Simulation summary

When the Ba7Sr4Ca(10-10) surface in P-3m1, no. 164 (17.5 Å slab) is calculated with r²SCAN, the mean distance to the nearest neighbour is 4.153 Å, the distance between the film's outermost nuclei is 16.10 Å and the shortest distance between two atoms is 4.044 Å.
When the SnGeSeTe(010) surface in Cc, no. 9 (8.4 Å slab) is calculated with GGA-PBEsol, the mean distance to the nearest neighbour is 2.679 Å, the distance between the film's outermost nuclei is 6.481 Å and the shortest distance between two atoms is 2.550 Å.
When the MAX-phase Ti2GaC(10-10) surface (10.5 Å slab) is calculated with r²SCAN, the mean distance to the nearest neighbour is 2.240 Å, the distance between the film's outermost nuclei is 9.310 Å and the shortest distance between two atoms is 2.030 Å.
When the Nb5Ir4Pd(101) surface in P4/mmm, no. 123 (5.6 Å slab) is calculated with r²SCAN, the mean distance to the nearest neighbour is 2.646 Å, the distance between the film's outermost nuclei is 5.124 Å and the shortest distance between two atoms is 2.618 Å.
When the Ce4N2Se3(110) surface in C2/c, no. 15 (7.8 Å slab) is calculated with GGA-PBEsol, the mean distance to the nearest neighbour is 2.435 Å, the distance between the film's outermost nuclei is 7.587 Å and the shortest distance between two atoms is 2.108 Å.
We ran r²SCAN on the MgNb2Ir2(100) surface in P4/mbm, no. 127 (11.5 Å slab) and found that its mean distance to the nearest neighbour is 2.694 Å, its distance between the film's outermost nuclei is 10.07 Å and its shortest distance between two atoms is 2.620 Å.
When a slab model of the (001) surface of Sc3Se (~8 Å thick, outermost Sc replaced by Er) is calculated with GGA-PBEsol, the mean distance to the nearest neighbour is 2.774 Å, the height between the outermost atoms is 8.084 Å and the distance from a replaced site to the nearest atom of the rest of the film is 2.932 Å.
We ran r²SCAN on the Mg2NiSi(10-10) surface in P63/mmc, no. 194 (3.5 Å slab) and found that its mean distance to the nearest neighbour is 2.291 Å, its distance between the film's outermost nuclei is 2.696 Å and its shortest distance between two atoms is 2.048 Å.
We ran r²SCAN on the BiSO(100) surface in I4/mmm, no. 139 (3.9 Å slab) and found that its mean distance to the nearest neighbour is 2.078 Å, its distance between the film's outermost nuclei is 2.166 Å and its shortest distance between two atoms is 2.072 Å.
We ran r²SCAN on the ZrGa2Al(100) surface in I-4m2, no. 119 (7.7 Å slab) and found that its mean distance to the nearest neighbour is 2.678 Å, its distance between the film's outermost nuclei is 6.094 Å and its shortest distance between two atoms is 2.527 Å.
We ran r²SCAN on the (010) surface of ScAgTe2O8 in Cmmm (3.6 Å film) and found that its mean distance to the nearest neighbour is 1.983 Å, its distance between the film's outermost nuclei is 2.582 Å and its shortest distance between two atoms is 1.915 Å.
We ran r²SCAN on the CaLaNi4Ge2(11-20) surface in P-6m2, no. 187 (4.1 Å slab) and found that its mean distance to the nearest neighbour is 2.453 Å, its distance between the film's outermost nuclei is 2.119 Å and its shortest distance between two atoms is 2.311 Å.
We ran GGA-PBEsol on the FeIr5In4(101) surface in P4/mmm, no. 123 (11.9 Å slab) and found that its mean distance to the nearest neighbour is 2.628 Å, its distance between the film's outermost nuclei is 11.29 Å and its shortest distance between two atoms is 2.433 Å.
When the Ba2MgSn6(11-20) surface in P-3m1, no. 164 (6.9 Å slab) is calculated with r²SCAN, the mean distance to the nearest neighbour is 3.047 Å, the distance between the film's outermost nuclei is 6.255 Å and the shortest distance between two atoms is 2.878 Å.
We ran GGA-PBEsol on the CoCu7(010) surface in P21/m, no. 11 (6.2 Å slab) and found that its mean distance to the nearest neighbour is 2.410 Å, its distance between the film's outermost nuclei is 4.864 Å and its shortest distance between two atoms is 2.234 Å.
We ran HSE06+D3 on an atomically thin sheet of MgWO4 (magnesium tungstate) in C2/c, no. 15 (2 layers thick) and found that its mean distance to the nearest neighbour is 1.846 Å, its height between the outermost atoms is 10.69 Å and its mean spacing of the layers is 6.306 Å.
When the Ag3ZnIn8(111) surface in Pm-3m, no. 221 (7.5 Å slab) is calculated with r²SCAN, the mean distance to the nearest neighbour is 2.834 Å, the distance between the film's outermost nuclei is 5.841 Å and the shortest distance between two atoms is 2.790 Å.
When the TaNb2Mo5(100) surface in I4/mmm, no. 139 (6.7 Å slab) is calculated with r²SCAN, the mean distance to the nearest neighbour is 2.711 Å, the distance between the film's outermost nuclei is 4.507 Å and the shortest distance between two atoms is 2.649 Å.
When the NbPtPd4(100) surface in Cmmm, no. 65 (5.9 Å slab) is calculated with r²SCAN, the mean distance to the nearest neighbour is 2.683 Å, the distance between the film's outermost nuclei is 4.010 Å and the shortest distance between two atoms is 2.634 Å.
When an atomically thin sheet of SbAsTe3 in Pnma, no. 62 (3 layers thick) is calculated with HSE06+D3, the mean distance to the nearest neighbour is 2.800 Å, the height between the outermost atoms is 21.36 Å and the mean spacing of the layers is 7.476 Å.
When the InGa2As2Sb(100) surface in I-4m2, no. 119 (8.4 Å slab) is calculated with r²SCAN, the mean distance to the nearest neighbour is 2.523 Å, the distance between the film's outermost nuclei is 6.876 Å and the shortest distance between two atoms is 2.419 Å.
When the (001) surface of orthorhombic SrSnO3 in Pnma (8.6 Å film) is calculated with HSE, the mean distance to the nearest neighbour is 2.101 Å, the distance between the film's outermost nuclei is 7.712 Å and the shortest distance between two atoms is 1.935 Å.
When the BaAuO2(11-20) surface in P63/mmc, no. 194 (8.4 Å slab) is calculated with r²SCAN, the mean distance to the nearest neighbour is 2.077 Å, the distance between the film's outermost nuclei is 6.179 Å and the shortest distance between two atoms is 1.885 Å.
When the Zr4Ta2C5(010) surface in C2/m, no. 12 (9.7 Å slab) is calculated with r²SCAN, the mean distance to the nearest neighbour is 2.187 Å, the distance between the film's outermost nuclei is 8.084 Å and the shortest distance between two atoms is 2.113 Å.